First-principles data

Ba<sub>0.35</sub>Ca<sub>0.65</sub>MoO<sub>4</sub> in I4<sub>1</sub>/a, No. 88, disordered solid solution by HSE06 -> theoretical band gap 5.08 eV
CuIn0.233Rh0.767O2 in R-3m, random alloy by HSE06 -> theoretical band gap 2.47 eV
MgW<sub>0.75</sub>Mo<sub>0.25</sub>O<sub>4</sub> in P2/c, No. 13, disordered solid solution by HSE06 -> theoretical band gap 4.35 eV
Cu2ZnGeS2.5Se1.5 in I-42m, random-alloy phase by HSE06 -> theoretical band gap 1.30 eV